Computed values

DFT (r2SCAN) run on L12 Ni3Si (remark: not checked against measurements) finished: S_F,open/S_F,total = 58 %, closed electron pocket share of the Fermi surface area = 42 %
DFT (r2SCAN) run on AlTa2C MAX phase (remark: not checked against measurements) finished: S_F,open/S_F,total = 100 %
DFT (r2SCAN) run on D022 TaAl3, D022 structure (remark: not checked against measurements) finished: closed electron pocket share of the Fermi surface area = 45 %, S_h,closed/S_FS (area ratio, closed hole pockets to total Fermi surface) = 54 %
DFT (r2SCAN) run on AuCu3-type Sn3Y [Pm-3m, no. 221] (remark: not checked against measurements) finished: S_F,open/S_F,total = 79 %, S_h,closed/S_FS (area ratio, closed hole pockets to total Fermi surface) = 9 %, closed electron pocket share of the Fermi surface area = 12 %